Calculated properties

Compound & Case & Method & Remark & Result \\
\hline
a free-standing (001) film of 6 cation layers cut from monoclinic (P21/c) Hf0.5Zr0.5O2 & Hf and Zr in alternate planes, at +1.5% biaxial strain, bare & r²SCAN+rVV10 & this method missed its lab check & change from the bulk in the spacing between cation layers 1 and 2 (counted from the face with the higher vacuum level) 1.9 %; change from the bulk in the spacing between cation layers 2 and 3 (counted from the face with the higher vacuum level) 1.3 %; change from the bulk in the spacing between cation layers 3 and 4 (counted from the face with the higher vacuum level) 1.1 %; change from the bulk in the spacing between cation layers 4 and 5 (counted from the face with the higher vacuum level) 1.4 %; change from the bulk in the spacing between cation layers 5 and 6 (counted from the face with the higher vacuum level) 1.9 % \\
freestanding ZrO$_2$ membrane with (111) faces and 4 cation layers, derived from the polar oIII polymorph (Pca2_1) & polar axis: c, supercell: 1×2, negative-to-positive face transfer: 1 O²⁻ per 92 Å² & r²SCAN+rVV10 & not checked against measurements & change from the bulk in the spacing between cation layers 1 and 2 (counted from the polarization's positive face) -0.6 %; change from the bulk in the spacing between cation layers 2 and 3 (counted from the polarization's positive face) 0.0 %; change from the bulk in the spacing between cation layers 3 and 4 (counted from the polarization's positive face) -0.1 % \\